| Formula | Space group | System | Theory | Result |
|---|---|---|---|---|
| ordered Zr0.5Hf0.5O2 | No. 14 | - | DFT (PBEsol) | cell length a 5.816 Å; lattice parameter b 4.841 Å; c 5.816 Å; ρ_calc 7.333 g/cc; avg. NN distance r_NN 2.085 Å; interaxial angle β in the conventional cell 112.6 degrees |
| MnZn3SeTe3 | No. 38 | at 1 GPa | DFT (PBEsol) | cell length a 4.232 Å; lattice parameter b 8.355 Å; c 11.92 Å; ρ_calc 5.618 g/cc; avg. NN distance r_NN 2.527 Å; smallest first-neighbour distance of tellurium 2.582 Å |